Computed values

| Crystal | Symmetry | System | Functional | Remark | Result |
|---|---|---|---|---|---|
| bare β-Ga2O3(010) | - | Cl atom (in Cl4Ta; bonded to Ta, and to Ga of the surface; Cl-Ta 2.71 Å, Cl-surface Ga 2.26 Å) of reacted TaCl5 (split into Cl4Ta (on Ga and O) and Cl (on Ga)), coverage 0.73 per nm² | r2SCAN ΔSCF on r2SCAN+rVV10 geometries | not checked against measurements; the surface is metastable, as it has a lower form; other products may be lower | Cl 2p3/2 binding energy shift with respect to the mean Cl bonded to Ta in the free TaCl5 molecule (5 atoms) -1.05 eV; ΔEIS(Cl 2p3/2) relative to Cl bonded to Ta in gaseous TaCl5, averaged over 5 such Cl atoms -0.12 eV; ΔBE_final(Cl 2p3/2) vs. Cl bonded to Ta in gas-phase TaCl5, averaged over 5 atoms of this kind -0.93 eV |
| Li-P codoped zincblende GaN with 4.17% and 4.17% of the cations replaced, respectively | - | stress-free, Ga44Li2P2N48 SQS supercell, one configuration | LDA | not checked against measurements | unit-cell dimension a 4.441 Å |
| clean (0001) surface of Ti | - | reaction SiH4 → SiH3* + H* (dissociative adsorption), 1.19 nm² surface cell | r2SCAN+rVV10 | this method missed its lab check on barriers; no saddle was found; r2SCAN+rVV10's magnetism here may be an artefact | Ea (relative to the path's starting point) 0.00 eV |
| dissociation of adsorbed HCHO into HCO* and H* on Ru(0001) bearing 1.3 2,4-dimethylpentadienyl per nm² | - | 1.59 nm² cell, dmpd: 2,4-dimethylpentadienyl | r2SCAN+rVV10//rev-vdW-DF2 | the same calculation in rev-vdW-DF2 missed its lab check on clean surfaces' barriers | forward activation barrier from the adsorbed reactant 0.27 eV |
| reaction IrCp(CO)2* → Ir(cyclo[CCHCHCHCH])(CO)2* + H* on Ir(100) | - | - | r2SCAN+rVV10//rev-vdW-DF2 | the same calculation in rev-vdW-DF2 missed its lab check; an adsorbate's ring lies on the surface, and has nearly left its metal; it probably has a faster way to split | forward activation barrier from the adsorbed reactant 0.60 eV |
| zinc-blende indium(III) phosphide | - | point defect Ga_{P}, global-minimum configuration found for each charge state | HSE06 | the same atoms are lower as another defect; the spin is unsure | (+1/0) charge transition level above the VBM 0.51 eV; pressure dependence of the (+1/0) level above EV, d(ET − EV)/dP -17 meV/GPa; pressure coefficient of EC − ε(+1/0) 105 meV/GPa |
| amorphous multicomponent oxide with In, Ga and Zn cations in a mole ratio of 2:3:1 | - | Zn atom (bonded to 4 O at 1.98 to 2.03 Å), quenched, defect-free, sample ID 5 | r2SCAN | such values missed their lab check; a learned potential made the glass; the sign means little, as η is near 1 | ⁶⁷Zn quadrupole coupling constant (C_Q) 13.5 MHz; EFG asymmetry parameter η 0.94 |
| interstitial H near the interface of HfO2 on Si(001) | - | 0.5 Å into the Si from interface 2, the lower (001) face of Si against HfO2, bonded to 1 O at charge +1, bonded to 2 Hf at charge -1, Fermi level at the VBM of Si, against H2 molecules | HISS | one site in one model; not checked against measurements | formation energy of the defect with charge q = 0 1.73 eV |
| amorphous In-Zn oxide (In:Zn = 5:1) | - | O vacancy with one H 2.3 Å away (charge 0; as H on metal; the missing O was bonded to 3 In; the metals nearest to the vacant site are In at 1.9 Å, In at 2.1 Å, In at 2.2 Å, In at 2.9 Å and In at 3.3 Å) | HSE06 on r2SCAN geometries | not checked against measurements; a learned potential made the glass; it may ionize in a larger cell; this form is never the stable one in HSE06 | rms EPR linewidth ΔB_rms (whole pattern, In, Ga and H hyperfine structure) 178.4 mT; standard deviation of the full EPR spectrum due to In, Ga and H hyperfine splittings excluding the largest-contributing nucleus 120.3 mT; effective fraction of the ~170-atom cell over which the spin is delocalised (participation ratio) 0.067 |
| amorphous HfO2 with 6.7 F per nm² | - | C atom (bonded to 2 H, C and Al; C-C 1.54 Å, C-Al 1.96 Å) of intact adsorbed AlEt3, coverage 0.84 per nm² | r2SCAN+rVV10 | one small patch, and a learned potential made the glass; the surface is metastable, as it has a lower form | C–H bond length 1.10 Å; height h above the top non-H atom of the adsorbate-free slab -0.1 Å |
| cubic diamond (carbon) | - | point defect Mo_{C}, charge +1, spin 1/2, about C2v symmetry, nucleus: Mo with 12 C at 1.85 to 2.57 Å, part of the defect and with the most spin | PBEsol on HSE06 geometries | not checked against measurements | eQV_zz/h for ⁹⁵Mo -4.88 MHz |
| clean TiN(100) | - | one impact of a neutral 35 eV Ar atom, normal incidence, aim offset 0.1 Å from the highest Ti atom, miss distances 0.10 Å from Ti at 0.2 Å depth and 0.10 Å from N at 2.2 Å depth, slab 0 K, depth below the host's highest atom, negative above | r2SCAN molecular dynamics | one trajectory, not a mean | distance from the projectile to the nearest atom at 37.7 fs 2.49 Å; distance from the projectile to the nearest atom at 55.4 fs 3.02 Å; distance from the projectile to the nearest atom at 71.8 fs 3.23 Å; distance from the projectile to the nearest atom at 88.1 fs 3.69 Å; distance from the projectile to the nearest atom at 104.8 fs 4.40 Å; distance from the projectile to the nearest atom at 119.7 fs 4.62 Å |
| cubic Y2O3 | Ia-3 | Bi on Y's site, on the Y site with 6 O neighbours at a mean 2.28 Å, net spin 0 μB at charge +2 and 1 μB at charge +1 | HSE06 + one-dimensional multiphonon theory | one charge is never the lowest (negative U); the host also self-traps holes; such values missed their lab check badly, and real capture can be far faster | hole trapping cross-section at 300 K, direct multiphonon mechanism, trap charge +1 before capture 5.8e-21 cm²; hole trapping cross-section at 150 K, direct multiphonon mechanism, trap charge +1 before capture 3.2e-22 cm²; hole trapping cross-section at 450 K, direct multiphonon mechanism, trap charge +1 before capture 2.7e-20 cm²; direct multiphonon hole capture coefficient at 300 K for the defect in charge state +1 4e-14 cm³/s; activation energy of the hole capture cross section near 300 K for charge state +1 0.10 eV |
| Al2SiO5/GaN(0001) interface with a nearby oxygen vacancy | - | depth 1.1 Å in a-Al2SiO5 from interface 2 (N-face GaN (000-1) against Al2SiO5), site coordinated by 2 Al and 1 Si | HSE06 | one site in one model; a metastable level; a lower structure may be missing; this method missed its lab check; includes rebonding | vertical charge transition level above the GaN VBM (charge +1 → +2) 1.34 eV; Franck-Condon shift in the final state of the +1 → +2 charge transition 1.73 eV; mass-weighted atomic displacement on charge capture or emission, ΔQ (+2/+1) 6.2 amu^½ Å |
| PtCl2(CO)2 adsorbed on Si-terminated PtSi(011) (axes b < a < c) precovered with 3.8 CH3 per nm² | - | surface cell area 1.58 nm² | rev-vdW-DF2 | this method missed its lab check on clean surfaces; the layer rearranges into a higher form than its reference, and a lower one may exist; an adsorbed state may be short-lived; it may split as it lands; a pose with a barely broken bond is lower | change in adsorption energy relative to the clean surface (positive = weaker binding) 1.15 eV |
| heavily phosphorus-doped Si3Ge (P-4m2, doping concentration 3.8 × 10²⁰ cm⁻³, 1.04% of the Si sublattice) | - | ordered alloy, neutral-dopant supercell, site adjacent to 4 Si atoms, cell held at the pristine r2SCAN lattice, -42m point symmetry at the site, spin-orbit coupling omitted | HSE06 on r2SCAN geometries | not checked against measurements | calculated band gap of the pristine host 0.905 eV |
| gas-phase formation of NbH4F and SiH3F from NbH3F2 and SiH4 via ligand exchange | - | - | PBE0-D3(BJ)//ωB97X-D3(BJ) | not checked against measurements; the saddle lies below the separated products | enthalpy barrier at 298 K with respect to the free reactants on the singlet potential energy surface 81.2 kJ mol⁻¹ |
| gas-phase dissociative ionization e⁻ + CoCp(NCMe) → Co(NCMe)⁺ + Cp + 2 e⁻ | - | NCMe: acetonitrile | PBE0-D3(BJ)//ωB97X-D3(BJ) | not checked against measurements; a ground state's spin is unsure | minimum energy thermochemically required for the reaction at 0 K 9.31 eV |
| short-circuited TiN(111)/ZrO2(001)/TiN(111) capacitor with a polar Pca2_1 film and Ti-terminated electrodes | - | 8 cation planes thick, rock-salt TiN strained to fit the film, abrupt single-domain model, polarization counted from cubic fluorite, with 1 O added for each outermost cation at its top interface, polarized away from the top interface | r2SCAN+rVV10 | not checked against measurements; includes any change in the interface's reconstruction | uncorrected oxygen incorporation energy at the stoichiometric interface with respect to O2 at 0 K -5.31 eV per O added |
| interstitial F at the metastable form of the coincidence interface of Al3Sc(111) with N-terminated wurtzite AlN(000-1) | - | 1.16 nm² of interface per solute atom, surface cell ratio 4:13, relative rotation 13.9°, residual AlN strain 3.2% / 3.2% | r2SCAN | not checked against measurements; an idealized interface, with no sites tried inside the AlN; the clean interface may be only metastable; the conductor would break within itself first; the fracture surfaces are metastable; includes a transfer of charge that parted faces wouldn't have | energy to move a solute from an interstitial site in bulk Al3Sc to the AlN fracture surface (negative if bound) -0.67 eV |
| Si2N2O | Cmc21 | N on O's site next to interstitial H, in its lowest form at each charge | HSE06 | the supercell may bias an open shell's anisotropy; a charge isn't stable at this strain; not checked against measurements | formation enthalpy change of the defect in charge state +1 with +2% equibiaxial strain in the (001) plane, Fermi energy at the valence-band edge -30 meV; change in defect formation energy at +1% strain under uniaxial stress along [100], charge state +1, Fermi level at the VBM 12 meV |
| rock-salt magnesia | - | nearest-neighbor B_{Mg}–Li_{Mg} pair, charge -1, spin 1/2, about Cs symmetry, nucleus: O with 5 Mg at 1.96 to 2.05 Å, 2.8 Å from the atom with the most spin, mean of 2 alike | r2SCAN on HSE06 geometries | - | oxygen-17 quadrupole coupling constant (QCC) 1.59 MHz; Voronoi spin population of the atom 0.038 electrons |
| AlH(CH3)Cl adsorbed on Al/Cu-terminated η2-CuAl (001) (b < c < a axis convention) | - | - | rev-vdW-DF2 | this method missed its lab check on binding energies | ΔG_ads (harmonic approximation, 200 °C, 10 Pa) -0.69 eV; ΔG_ads (harmonic approximation, 300 °C, 10 Pa) -0.42 eV; ΔG_ads (harmonic approximation, 400 °C, 10 Pa) -0.15 eV |
| In-Ga-O in the amorphous phase (In:Ga at. ratio 1:5) | - | O atom (neighbours Ga at 1.86 Å (which has 5 O), Ga at 1.87 Å (4 O), Ga at 1.90 Å (5 O); 3.82 Å from the defect) at an O vacancy (charge 0; the missing O was bonded to 3 Ga; nearest metals Ga at 1.5 Å, Ga at 1.8 Å, Ga at 2.1 Å, Ga at 3.2 Å and Ga at 3.5 Å), 1 eV broadening applied, energy calibrant: measured ZnO peak | r2SCAN with half a core hole | not checked against measurements; a learned potential made the glass | X-ray absorption cross-section σ at O K-edge peak 1 of 4 0.97 Mb; O K-edge XAS intensity at the top of peak 2 of 4 (as a cross section) 1.12 Mb; O K-edge NEXAFS cross section at the 3rd of 4 maxima 1.24 Mb; O K-edge XAS peak cross-section (peak 4 of 4) 0.39 Mb |